Computed values

clean Mo(110), triethylaluminium adsorbed, supercell area of 1.12 nm² by rev-vdW-DF2//r²SCAN+rVV10 (remark: this method missed its lab check on desorption) -> ΔE_ads for the molecularly adsorbed state (negative = stable) -2.26 eV
clean W(110), WCl5 adsorbed on a full inhibitor layer of acetic acid (bound by AcOH → C2H3O2* + ½ H2; 7.4 per nm²), supercell area of 1.48 nm² by r²SCAN+rVV10 (remark: not checked against measurements; the adsorbed precursor is ionized, so this holds only at about one per cell) -> ΔE_ads for the molecularly adsorbed state (negative = stable) -1.33 eV
amorphous Si3N4 with 4.3 NH2 and 4.3 NH per nm², carrying the product of RuO4 → RuO4* (with new covalent bonds), H2 adsorbed, supercell area of 1.16 nm² by r²SCAN+rVV10 (remark: not checked against measurements; one patch of a glass that a learned potential made; the precursor's own reaction is doubtful; the slab has a lower form) -> ΔE_ads for the molecularly adsorbed state (negative = stable) -0.09 eV
hydroxylated hexagonal La2O3(0001) (10.0 OH/nm²), aniline adsorbed, supercell area of 1.20 nm² by r²SCAN+rVV10 (remark: not checked against measurements; includes a rearrangement of the surface; the slab has a lower form; the surface has many forms, and lower ones may exist) -> ΔE_ads for the molecularly adsorbed state (negative = stable) -1.12 eV
bare cubic TaN(100), distorted, MoF6 adsorbed, supercell area of 1.54 nm² by rev-vdW-DF2//r²SCAN+rVV10 (remark: not checked against measurements; a structure isn't fully relaxed; its electronic state is in doubt; the ideal slab's distortion is peculiar to this cell) -> ΔE_ads for the molecularly adsorbed state (negative = stable) -4.92 eV
amorphous SiO2 with 4.1 OH per nm², MoCl5 adsorbed on a full inhibitor layer of pivalic acid (bound by tBuCOOH + OH* → C5H9O2* + H2O; 2.8 per nm²), 1.45 nm² cell by r²SCAN+rVV10 (remark: not checked against measurements; one patch of a glass that a learned potential made; the slab has a lower form) -> ΔE_ads for the molecularly adsorbed state (negative = stable) -0.93 eV
clean Cu(111), tricarbonyl(2,3-dimethylbutadiene)ruthenium adsorbed on a full inhibitor layer of acetic acid (bound by AcOH → C2H3O2* + ½ H2; 6.7 per nm²), less one molecule per cell,, supercell area of 1.48 nm² by r²SCAN+rVV10 (remark: not checked against measurements; the inhibitors move aside, over an unknown barrier) -> ΔE_ads for the molecularly adsorbed state (negative = stable) -0.63 eV
clean Ru(0001), bis(cyclopentadienyl)nickel adsorbed, supercell area of 1.01 nm² by r²SCAN+rVV10 (remark: crowded by its periodic images; the adsorbed molecule has a nearly broken bond) -> ΔE_ads for the molecularly adsorbed state (negative = stable) -3.96 eV
clean Co(0001), bis(ethylcyclopentadienyl)ruthenium adsorbed on a full inhibitor layer of (dimethylamino)trimethylsilane (bound by SiMe3(NMe2) → SiC5H14N* + ½ H2; 2.0 per nm²), less one molecule per cell,, supercell area of 1.47 nm² by rev-vdW-DF2//r²SCAN+rVV10 (remark: not checked against measurements) -> ΔE_ads for the molecularly adsorbed state (negative = stable) -1.13 eV
amorphous TiO2 with 4.1 OH per nm², MoO2Cl2 adsorbed on a full inhibitor layer of (dimethylamino)trimethylsilane (bound by SiMe3(NMe2) + H* → SiC3H9* + C2H7N; 3.4 per nm²), less one molecule per cell,, 1.46 nm² cell by HSE06-D3(BJ)//r²SCAN+rVV10 (remark: not checked against measurements; one patch of a glass that a learned potential made) -> ΔE_ads for the molecularly adsorbed state (negative = stable) -0.96 eV
amorphous HfO2 with 6.7 OH per nm², tetrakis(dimethylamido)hafnium adsorbed on a full inhibitor layer of 2,2,6,6-tetramethyl-3,5-heptanedione (enol) (bound by Hthd + OH* → C11H19O2* + H2O; 1.7 per nm²), 1.19 nm² cell by rev-vdW-DF2//r²SCAN+rVV10 (remark: not checked against measurements; one patch of a glass that a learned potential made) -> ΔE_ads for the molecularly adsorbed state (negative = stable) -0.57 eV
Si(100)-2×1 fully covered by H–Si–Si–NH2 dimers with the same orientation along the row, aniline adsorbed, supercell area of 1.18 nm² by ωB97M-V//r²SCAN+rVV10 (remark: not checked against measurements) -> ΔE_ads for the molecularly adsorbed state (negative = stable) -0.68 eV
pristine TiN(100), tricarbonyl(1,3-cyclohexadiene)ruthenium adsorbed on a full inhibitor layer of acetic acid (bound by AcOH → C2H3O2* + ½ H2; 5.6 per nm²), less one molecule per cell,, supercell area of 1.78 nm² by rev-vdW-DF2//r²SCAN+rVV10 (remark: not checked against measurements) -> ΔE_ads for the molecularly adsorbed state (negative = stable) -1.01 eV
clean Pt(111), tricarbonyl(trimethylenemethane)ruthenium adsorbed on a full inhibitor layer of acetylacetone (enol) (bound by Hacac → C5H7O2* + ½ H2; 2.4 per nm²), less one molecule per cell,, supercell area of 1.67 nm² by optB88-vdW//r²SCAN+rVV10 (remark: not checked against measurements) -> ΔE_ads for the molecularly adsorbed state (negative = stable) -2.08 eV
Si0.5Ge0.5(100)-(2×1), with one H on each dimer atom, PCl3 adsorbed, 1.22 nm² cell by HSE06-D3(BJ)//r²SCAN+rVV10 (remark: not checked against measurements; one random arrangement of the alloy) -> ΔE_ads for the molecularly adsorbed state (negative = stable) -0.49 eV
a-Al2O3 (7.2 OH/nm²), tricarbonyl(trimethylenemethane)ruthenium adsorbed on a full inhibitor layer of (dimethylamino)trimethylsilane (bound by SiMe3(NMe2) + H* → SiC3H9* + C2H7N; 2.7 per nm²), less one molecule per cell,, supercell area of 1.11 nm² by ωB97M-V//r²SCAN+rVV10 (remark: not checked against measurements; one patch of a glass that a learned potential made; the slab has a lower form) -> ΔE_ads for the molecularly adsorbed state (negative = stable) -0.84 eV